First-principles data

At the WC level, ScLuGa₂O₆ in #8 shows a mean electron effective mass of 0.34 electron masses.
According to r2SCAN+rVV10, a 2D form of 1T-stannic selenide in #164 (4L) has a cleavage energy of 0.28 J/m².